According to r2SCAN, Zr on a 4H-SiC(000-1) substrate has an areal energy density of the interface of -0.03 J m⁻².

At the r2SCAN level, Mo2C on Cd2SeTe(001) shows an areal energy density of the interface of 1.98 J m⁻².

At the r2SCAN level, ScRu on a BeTe(001) substrate shows an areal energy density of the interface of -0.30 J m⁻².

According to r2SCAN, Pt2Ga3 on an InAlAs2(001) substrate has an areal energy density of the interface of 0.88 J m⁻².